DFT results

According to r²SCAN+SOC, Sn4AsSeS2 in No. 10 has a density of states within about 0.4 eV of the Fermi energy of 0.345 states/eV per atom. At the PBEsol level, a neutral vacant Ru site (site 2 of 2) in BiRu2AlO6 in No. 146 (supercell of 40 atoms) shows a density of states within about 0.4 eV of the Fermi energy of 0.500 states/eV per atom, an electron spin polarization in an energy window around EF of -29.40 %, a M_tot per cell of 9.679 μB and a largest single-site spin moment (m_max) of 0.876 μB. According to HISS+SOC, Sr3TaTi2O9 in No. 164 has a density of states within about 0.4 eV of the Fermi energy of 0.180 states/eV per atom. At the MS-B86bl level, As8Se3 in No. 166 shows a density of states within about 0.4 eV of the Fermi energy of 0.105 states/eV per atom. At the r²SCAN+SOC level, Cd at the Au position (14-fold site) in Mg4Au3As in No. 166 (1 in every 12 substituted) shows a density of states within about 0.4 eV of the Fermi energy of 0.263 states/eV per atom. At the r2SCAN level, Zr6N in C2/m shows a density of states within about 0.4 eV of the Fermi energy of 0.817 states/eV per atom. At the optB88-vdW level, CaPt3PdB in No. 191 shows a density of states within about 0.4 eV of the Fermi energy of 0.444 states/eV per atom. According to HSE06, a neutral vacant In site in Hf9In2Al in No. 123 (supercell of 24 atoms) has a density of states within about 0.4 eV of the Fermi energy of 0.705 states/eV per atom. According to r²SCAN+rVV10, HfZrWTiTe8 in No. 5 has a density of states within about 0.4 eV of the Fermi energy of 0.516 states/eV per atom and a mixing enthalpy with respect to C2/m Zr2WTiTe8 and C2/m Hf2WTiTe8 of -0.196 meV/atom. According to OFR2, a neutral Te antisite on the Sn site (next to 6 Te) in HfSnS2Te2 in No. 156 (supercell of 36 atoms) has a density of states within about 0.4 eV of the Fermi energy of 0.302 states/eV per atom. At the PBEsol level, Sn at the Sb position (next to 1 Ga and 3 In) in InGa2AsSb2 in No. 156 (1 in every 8 substituted) shows a density of states within about 0.4 eV of the Fermi energy of 0.121 states/eV per atom. At the PBEsol level, Te at the Sb position (next to 1 Mo, 1 P and 2 W) in ordered W0.5Mo0.5PSb in No. 8 (doped with 8.33% tellurium) shows a density of states within about 0.4 eV of the Fermi energy of 0.292 states/eV per atom. At the rVV10 level, Sb at the Nb position (3-fold site) in ordered NbWS3.5Te0.5 in No. 156 (doped with 16.7% antimony) shows a density of states within about 0.4 eV of the Fermi energy of 0.372 states/eV per atom. According to optB88-vdW, ScPd4ZnGa2 in No. 71 has a density of states within about 0.4 eV of the Fermi energy of 0.377 states/eV per atom. According to r²SCAN+SOC, a neutral Sr vacancy (8-fold site) in Sr5Ga2Sn in Fmmm (32-atom cell) has a density of states within about 0.4 eV of the Fermi energy of 0.671 states/eV per atom. According to r2SCAN, a neutral Ca antisite on the La site in Ca2La2Ru in No. 123 (supercell of 30 atoms) has a density of states within about 0.4 eV of the Fermi energy of 0.882 states/eV per atom. According to r2SCAN, Ag at the Ga position in MAX-phase Ti2GaN (1 in every 8 substituted) has a density of states within about 0.4 eV of the Fermi energy of 0.425 states/eV per atom. At the r2SCAN level, ordered Sn0.5Ge0.125Si0.375 in No. 160 shows a density of states within about 0.4 eV of the Fermi energy of 0.167 states/eV per atom. At the LDA level, a neutral vacant Y site in YSc3Ni4 in No. 166 (supercell of 32 atoms) shows a density of states within about 0.4 eV of the Fermi energy of 0.694 states/eV per atom. According to PBEsol, W4Ni9 in No. 166 has a density of states within about 0.4 eV of the Fermi energy of 1.160 states/eV per atom. According to HSE12s, a neutral N interstitial in TaNb6MoC4 in No. 156 (supercell of 48 atoms) has a density of states within about 0.4 eV of the Fermi energy of 0.302 states/eV per atom. According to MS1, Pd substituting for Pt in Ta4Pt in I4/m (1 in 5) has a density of states within about 0.4 eV of the Fermi energy of 0.762 states/eV per atom. According to HSE06, a neutral vacant Y site in YMnSi in No. 62 (supercell of 24 atoms) has a density of states within about 0.4 eV of the Fermi energy of 0.425 states/eV per atom, an electron spin polarization in an energy window around EF of 7.97 %, a M_tot per cell of 0.521 μB and a largest single-site spin moment (m_max) of 4.220 μB. At the HSE06 level, Au at the Nb position in hexagonal NbB2 (1 in every 8 substituted) shows a density of states within about 0.4 eV of the Fermi energy of 0.254 states/eV per atom.